First-principles data

Nb₄CrCu₈Y₃Sr₈O₃₂ [Cm] / r2SCAN+U / volume per atom 12 A^3/atom
Fe₄Sc₄Ge₇ [I4/mmm] / r²SCAN / volume per atom 16 A^3/atom
Hf2ZrN2 [R-3m], (01-15) surface / r²SCAN / adsorption energy of intact H₂ (r²SCAN) -0.18 eV
Pt₃CaBa₂O₆ [Fmmm] / HSE06 / theoretical E_gap 2.3 eV
Ni₃Fe₂ [P4/mmm] / r²SCAN / volume per atom 11 A^3/atom
SnTiO₄ [Cmmm] / an optimally tuned hybrid (PBE-based) / tuned short-range exact-exchange mixing parameter 24.0 % / Wannier spread Ω of the orbital used for tuning 0.95 Å²
TiCu₃RbSe₄ [P4̄3m] / HSE06 / theoretical direct band gap 2.96 eV / theoretical E_gap with SO coupling 2.37 eV
HgYCsSe₃ [Cmcm] / r2SCAN+rVV10 / shear modulus μ 18 GPa / Young's modulus 45 GPa
Zn₁₅PbGe₁₆O₄₈ [R3] / r²SCAN / electron effective mass in the lightest direction 0.35 m₀ / electron effective mass in the heaviest direction 0.38 m₀ / energy of the next band above the CBM at the same k-point, relative to the CBM 2.23 eV / minimum energy separation to the next conduction band for states near the CBM 1.94 eV / energy separation between the CBM and the opposite-spin conduction band edge 0.00 eV / lowest hole effective mass in any crystal direction 4.96 m₀
Ac₂Ge₂Te [R3̄m], neutral Te-site vacancy / r2SCAN+rVV10 / net magnetic moment of the vacancy supercell relative to the pristine supercell 0.00 Bohr magnetons
pyroxene CoCaGe₂O₆ / r2SCAN+U / bulk modulus 109 GPa
Ce₅CO₄ [I4/m] / r²SCAN (remark: the magnetic order is undecided) / largest site-resolved magnetic moment 0.75 Bohr magnetons / saturation magnetic polarisation J_s 0.00 T / abs((N_↑ − N_↓)/(N_↑ + N_↓)) at E_F 0.00 %
RhMnGe (121) surface [Ima2] / r²SCAN / surface energy 1.6 J/m2
Sr4Ru3O10 [Cmce] / r²SCAN (remark: the magnetic order is undecided) / largest site-resolved magnetic moment 1.19 Bohr magnetons / saturation magnetic polarisation J_s 0.32 T / abs((N_↑ − N_↓)/(N_↑ + N_↓)) at E_F 100 % / min(E_non-FM) − E_FM 1 meV per magnetic atom
wolframite-type manganese(II) molybdate / r2SCAN+U+rVV10 / ρ 5.26 g/cm³ / E_hull (compound itself excluded from the hull) -83 meV atom⁻¹; vs lab value: MnMoO4 (C2/m): density 4.05 g/cm³
6H hexagonal perovskite Ta₂SrBa₃O₉ / HSE06 / theoretical direct band gap 5.75 eV